When quadruple perovskite TmCu3Fe4O12 is calculated with r2SCAN+U (remark: 4f levels left out), the energy above hull is 61 meV/atom, the density is 6.48 g/cm³ and the net moment without 4f moments is 0.00 μB per formula unit.

We ran r²SCAN on rubidium yttrium plutonium oxide (Rb$_4$Y$_3$PuO$_8$) (R-3m) and found that its electron density of states mass is 0.37 m_e, its effective density of conduction states at 300 K is 5.7e+18 per cm³, its distance to the next conduction band of its spin is 0.14 eV, its distance to the conduction bottom of the other spin is 0.21 eV, its hole mass is 31 m_e and its hole density of states mass is 6.5 m_e.

We ran r²SCAN on zirconium arsenide (Zr$_4$As$_3$) (I-43d) and found that its mean Bader basin volume (Zr) is 15.6 Å³ and its mean Bader basin volume (As) is 24.5 Å³.

We ran r²SCAN on CsRb(N3)2 (I422) and found that its quadrupole coupling size (Rb) is 0.547 MHz and its highest NQR line (Rb) is 0.273 MHz.